Calculated properties

1. Ca2PN3 in Cmce, (001) surface, ending in N over Ca: r2SCAN mean of the two principal surface stresses (tension positive) 1.7 N/m